Computed values

We ran DFT-r2SCAN on LiIrO2 (R-3m) and found that its electron effective mass is 1.05 m_e.
When Hf₂SnSiO₈ (Cmm2) is calculated with WC, the electron effective mass is 0.47 m_e.